Computed values

With HSE, we obtain for Li2AlBSe4 in I-4 a computed band gap of 3.5 eV.
With SG4, we obtain for Sr2STe in P4/mmm a computed band gap of 1.7 eV.
With r²SCAN, we obtain for silver tetracyanoborate in P-43m (under uniaxial strain of -1% in the [001] direction) a computed band gap of 4.6 eV.
With r2SCAN50, we obtain for ordered RbAl0.25Ga0.75Si0.5Ge0.5 in Imm2 (under uniaxial strain of +2.4% in the [001] direction) (remark: doubtful: the k-mesh, or the interpolation on it, may be too coarse) a computed band gap of 2.3 eV.
With HSEsol+SOC, we obtain for CoPtSi4 in R-3m a computed band gap of 0.0 eV.
With LDA (VWN), we obtain for Mg3PtZn3Ge2 in P-62m a computed band gap of 0.0 eV.
Calculations on TiVSi2 in P2/m with HSE yield a computed band gap of 0.0 eV.
Calculations on CaHe2SnF6 in Fm-3m with r²SCAN yield a computed band gap of 7.0 eV.
With HSE, we obtain for Ag2ZnHfTe4 in I-4 a computed band gap of 1.7 eV.
With vdW-DF-C09, we obtain for GaAl2B2Sb5 in R3m (under uniaxial strain of -1.5% in the [0001] direction) a computed band gap of 0.0 eV.
Calculations on ordered Sr0.5Ca0.5O2 in C2/m with DD-PBE0+SOC yield a computed band gap of 5.9 eV.
With r²SCAN, we obtain for TiTa in Imma a computed band gap of 0.0 eV.
With HSE03, we obtain for MgRuCuSn in F-43m a computed band gap of 0.0 eV.
With LAK, we obtain for YLaInSn in F-43m a computed band gap of 0.0 eV.
Calculations on FePt in Fddd with BEEF-vdW yield a computed band gap of 0.0 eV. Measurements on FePt (P4/mmm) find a band gap of 0 eV (metallic, no gap).
Calculations on germanium telluride in Cmc21 with HSE yield a computed band gap of 0.0 eV. Experimentally, GeTe (R3m) has an optical gap of 0.5 eV.